DFT results

compound  space group  functional  refractive index na at 589 nm  nb(589 nm)  refractive index along the c axis at 589 nm
LaAuS₂  Pnnm  r2SCAN+rVV10 shifted to the HSE06 gap  2.85  3.07  2.74